DFT results

crystal	symmetry	system	method	remark	result
Cu2SiSe3	Imm2	As substituting for Se (next to 3 Cu and 1 Si), 1 in 15	PET-OMat-S (machine-learned potential)	-	energy of substitution 0.98 eV
La2Ag4AlCdIn2	P4mm	-	HSE	-	near-Fermi-level density of states (DOS, window half-width ≈ 0.4 eV) 0.532 states/eV per atom
Sc$_{5}$SiSe$_{4}$S	C2/m	-	OFR2	-	near-Fermi-level density of states (DOS, window half-width ≈ 0.4 eV) 0.250 states/eV per atom
Ga$_{3}$Y$_{10}$As$_{3}$	P$\bar{6}$2m	neutral Ga-on-Y antisite defect (8-fold site), 32-site supercell	r²SCAN	-	average displacement of first-nearest-neighbor atoms away from the defect site 0.051 angstrom; maximum host-atom displacement 0.237 angstrom
Ta3TiVC5	I4mm	-	r2SCAN+SOC	-	near-Fermi-level density of states (DOS, window half-width ≈ 0.2 eV) 0.389 states/eV per atom
TiNb2Mo	F-43m	(110) surface, 6.8 Å film	GGA-PBEsol	-	surface energy 2.36 J/m²
ScNbP	Pnma	-	r²SCAN	-	computed band gap 0.00 eV
AlIn$_{2}$N$_{2}$As	Imm2	-	LDA	-	near-Fermi-level density of states (DOS, window half-width ≈ 0.4 eV) 0.045 states/eV per atom
SrPtO3	Cmcm	neutral Pt vacancy, 30-atom cell, from the pure elements	LDA	doubtful: it includes the strain energy of another functional's geometry	defect formation enthalpy ΔH$_{f}$ 4.30 eV
ZnZr$_{2}$Mg$_{2}$	-	thin film exposing the (001) face, ~10 Å thick, indexed on the ordered crystal's axes, outermost Mg replaced by Cd	HSE	-	computed band gap 0.00 eV
Zr2IrZn	P21/m	(010) surface, 8.6 Å film	SG4	-	near-Fermi-level density of states (DOS, window half-width ≈ 0.2 eV) 0.704 states/eV per atom
ordered Mg$_{0.5}$Zn$_{0.5}$S	Pmc2$_{1}$	(010) face, t$_{film}$ = 20.3 Å	GGA-PBEsol	-	E$_{vac}$ − E$_{VBM}$ 6.14 eV
Mo$_{3}$S$_{3}$SeTe$_{2}$	Cm	atomically thin sheet, 2-layer-thick film	rVV10	doubtful	E$_{vac}$ − E$_{VBM}$ 4.15 eV
ScYSi	I4/mmm	(100) face, t$_{film}$ = 6.3 Å	SevenNet-l3i5 (machine-learned potential)	-	surface energy 1.07 J/m²
HgAg$_{2}$SiS$_{4}$	Pmn2$_{1}$	-	r2SCAN+rVV10	-	strong-absorption edge at α = 10 × 10⁴ cm⁻¹ 2.456 eV; reflectivity at 589 nm 24.14 %; n at 589 nm 2.911; extinction coefficient k at 589 nm 0.232; n at 193 nm 2.156; extinction coefficient k at 193 nm 1.548
La$_{2}$Mg	Cmcm	(100) face, t$_{film}$ = 5.7 Å	HSE	doubtful: it includes the strain energy of another functional's geometry	surface energy 0.80 J/m²
RhMnAsO	P4/nmm	neutral N in an interstitial position, 32-atom simulation cell, with respect to the elemental phases	GGA-PBEsol	-	defect formation enthalpy ΔH$_{f}$ 1.67 eV
NbMg$_{4}$CaO$_{6}$	C2/m	-	OFR2	-	near-Fermi-level density of states (DOS, window half-width ≈ 0.4 eV) 0.420 states/eV per atom
Ag$_{8}$Sc	I4/mmm	-	GGA-PBEsol	-	formation energy from the elements -0.08 eV per atom
AlAgS$_{2}$	P3m1	Ca dopant on an Ag site, substitution level 1/9	r²SCAN	-	a-axis lattice constant 3.530 angstrom; lattice parameter c 7.010 angstrom; mean distance between the dopant and its 4 nearest neighbours 2.678 angstrom; relative change in volume per atom 3.097 %
W$_{2}$C	P$\bar{3}$1m	Sb dopant on a W site, substitution level 1/18	PET-MAD-S 1.6 (machine-learned potential)	-	energy of substitution 4.43 eV
Nb6WC2N5	P1	neutral N vacancy (site 3 of 5), 28-atom cell	GGA-PBEsol	-	near-Fermi-level density of states (DOS, window half-width ≈ 0.4 eV) 0.295 states/eV per atom
ordered Ge$_{0.75}$Si$_{0.25}$	R3m	P dopant on a Ge site (site 1 of 6), substitution level 1/24	r²SCAN	-	a-axis lattice constant 3.968 angstrom; lattice parameter c 38.80 angstrom; mean distance between the dopant and its 4 nearest neighbours 2.420 angstrom; relative change in volume per atom 0.021 %
NbTa$_{2}$Sr$_{4}$LiO$_{12}$	I4/mmm	-	GGA-PBEsol	-	electron effective mass 0.78 mₑ